{"formula": "As2 Cs1 Ga1 Li1 Rb1 (100)", "sg": "Pbcm, no. 57", "xc": "HSE06, as a correction to r2SCAN+rVV10", "remark": "about 0.4 eV more on a face of like energy", "HSE06 ionisation potential (IP) [eV]": 1.30, "EA (HSE06, most stable surface) [eV]": -0.18}
{"formula": "Cu1 Mg2 Zn3", "sg": "P63/mmc, no. 194", "xc": "DFT (r2SCAN)", "ρ [g/cc]": 5.55, "energy relative to competing phases [meV per atom]": -8, "cohesive energy Ec [eV per atom]": 2.15, "N(EF) [per eV per atom]": 0.18}
{"formula": "Al1 Hf1 Zn2 (110)", "sg": "P4/mmm, no. 123", "xc": "DFT (r2SCAN)", "WF [eV]": 4.18}
{"formula": "Ta3WSi2", "sg": "Fmm2", "xc": "DFT (r2SCAN)", "bulk elastic modulus [GPa]": 244}
{"formula": "Co3 Mo4", "sg": "P6/mmm, no. 191", "xc": "DFT (r2SCAN)", "bulk elastic modulus [GPa]": 249}
{"formula": "As1 Cd1 Se1 Y1 (001)", "sg": "C2/m, no. 12", "xc": "r2SCAN+rVV10", "γ_surf [J/m2]": 0.71}
{"formula": "Ni2 Si1 Ta1 (11-22)", "sg": "P63/mmc, no. 194", "case": "ISPIN = 1", "xc": "DFT (PBEsol)", "WF [eV]": 4.66}
{"formula": "Be4 S1 Se4 Zn1 (001)", "sg": "P21, no. 4", "xc": "r2SCAN+rVV10", "ionisation energy [eV]": 6.33}
{"formula": "Hf1 O12 Sn1 W2 Y2", "sg": "P2, no. 3", "xc": "DFT (r2SCAN)", "heat of formation [eV per atom]": -2.90}
{"formula": "Bi4 Na1 S7", "sg": "R-3m, no. 166", "xc": "r2SCAN+rVV10", "remark": "the magnetic order is undecided", "magnetization M [μB per atom]": 0.07}
{"formula": "O2 Sc1 Tl1", "sg": "R-3m, no. 166", "xc": "hybrid DFT (HSE06)", "heat of formation [eV per atom]": -2.39}
{"formula": "Hf1 K2 O3", "sg": "P63/mcm, no. 193", "xc": "DFT (r2SCAN)", "theoretical energy band gap [eV]": 4.90}